triclinic Sc$_{2}$Te$_{5}$O$_{13}$ (P$\bar{1}$, #2) by r2SCAN+D4 → enthalpy of formation -1.84 eV per atom